Simulation summary

Calculations on a neutral Ge vacancy (site 1 of 2) in ScGe2NbO8 (space group I-4) (24-atom cell) with DFT (PBEsol) yield a M_tot per cell of 3.999 Bohr magnetons and a largest on-site spin moment of 0.561 Bohr magnetons.
Calculations on the (11-20) CdGeN₂ surface (space group P3m1, trigonal) (thickness t = 9.9 Å) with DFT (PBEsol) yield an electron affinity χ of 4.88 eV.
With HSE03, we obtain for the (100) Ge₂Si surface (space group I-4m2, tetragonal) (film thickness: 8.0 Å, termination: H) a calculated bandgap energy of 1.72 eV.
With DFT (PBE), we obtain for the (001) TaLuO₄ surface (space group P2/c, monoclinic) (thickness t = 10.5 Å) an electron affinity χ of 3.05 eV.
Calculations on a neutral Li vacancy (V_Li) in LiCl (space group R-3m, rhombohedral) (32-atom supercell at +1% (111) epitaxial strain) with DFT (PBEsol) (remark: doubtful) yield a M_tot per cell of 0.129 Bohr magnetons and a largest on-site spin moment of 0.008 Bohr magnetons.
With DFT-LDA, we obtain for the (11-20) ordered Cd₀.₅Zn₀.₅Se surface (space group P3m1, trigonal) (thickness t = 8.1 Å) an electron affinity χ of 4.26 eV.
With PBE+D3(BJ), we obtain for a nanosheet of Sb₂S₃ (space group R-3m, rhombohedral) (1-layer slab) an average nearest-neighbor distance of 2.705 Å, a height difference Δz between the highest and lowest atoms of 6.506 Å and a unit-cell parameter a of 3.870 Å.
With DFT (PBE), we obtain for a neutral Nb antisite on the Hf site (Nb_Hf) in NbHfTiC₃ (space group P3m1, trigonal) (cell size N_atoms = 24) a density of electronic states g(E) within roughly 0.4 eV on either side of the Fermi level of 0.274 states/eV per atom.
Calculations on Y-site Ca (Ca_Y) in GaScY₂N₄ (space group R-3m, rhombohedral) (1-in-8 replacement) with DFT-LDA (remark: doubtful: it includes the strain energy of another functional's geometry) yield a substitutional energy of 2.40 eV.
With DFT (PBEsol), we obtain for the (010) surface of Nb6AsP5 (space group Imm2) (10.0 Å film) a workfunction of 4.66 eV.
Calculations on Ni₂Rh₃ (space group C2/m, monoclinic) with MACE-MPA-0 (machine-learned potential) yield a formation energy of 0.04 eV/atom.
Calculations on MoW₃STe₇ (space group Pm, monoclinic) with PBE+rVV10L yield a calculated bandgap energy of 0.00 eV.
Calculations on Al₄Zn₅MgN₈ (space group C2, monoclinic) with r2SCAN meta-GGA (remark: doubtful: the cell and its end members may not have kept one structure) yield an excess enthalpy over a mechanical mixture of C2/c Mg₃Al₂N₄ and C2/c Zn₃Al₂N₄ of 17.65 meV/atom.
With MACE-MPA-0+D3(BJ) (machine-learned potential), we obtain for W2MoS3Se3 (space group Cm) a formation energy of -0.79 eV/atom.
With DFT (PBE), we obtain for lautite (CuAsS) (space group Pnma, orthorhombic) a density of electronic states g(E) within roughly 0.4 eV on either side of the Fermi level of 0.100 states/eV per atom.
Calculations on Mg3CoSi2O8 (space group Pmc21) with LAK (remark: doubtful: it includes the strain energy of another functional's geometry) yield a formation energy of -2.87 eV/atom.